- bare wurtzite ZnO(10-10), reaction AlMe2* → AlMe* + Me* (further dissociation; following AlMe3 → AlMe2* + Me*; the grafted Al is bonded to two O and one Zn of the surface), 1.34 nm² cell: RPBE//r2SCAN+rVV10 (remark: not checked against measurements) energy of the products relative to the reactants -0.15 eV
- the reaction CH3C(CH)CH3* → CH3C(C)CH3* + H* on Al/Ru-terminated RuAl(110): r2SCAN+rVV10//rev-vdW-DF2 (remark: not checked against measurements; the slab's lower magnetic state isn't used) reaction energy with each species adsorbed separately -0.63 eV